Simulation summary

With PBEsol, we obtain for a 2-atom Sn cluster on bare TiC(100) (lowest form found, unreacted with the surface) (remark: the same calculation in r2SCAN+rVV10 missed its lab check) a binding energy per atom against isolated adatoms (positive if bound) of 0.63 eV and an energy to detach one atom as an isolated adatom of 1.26 eV.
With r²SCAN+rVV10, we obtain for a 5-atom Sb cluster on monolayer MoTe2 (lowest form found, unreacted with the surface) (remark: this method missed its lab check) a binding energy per atom against isolated adatoms (positive if bound) of 1.88 eV, an energy to detach one atom as an isolated adatom of 1.36 eV, a binding energy per atom against free atoms (positive if bound) of 2.28 eV and an energy to split into adsorbed clusters of 3 and 2 atoms of 2.30 eV.
With r²SCAN+rVV10, we obtain for a 5-atom Cu cluster on Si(100)-(2×1):Cl with one Cl on each dimer atom (lowest-lying isomer found, unreacted with the support) (remark: this method missed its lab check; an atom lies within the surface; includes the cost of raising sunken adatoms to the surface; rests on an intact structure that is metastable against reacting with the surface) a binding energy per atom against isolated adatoms (positive if bound) of 0.55 eV and an energy to detach one atom as an isolated adatom of 0.80 eV.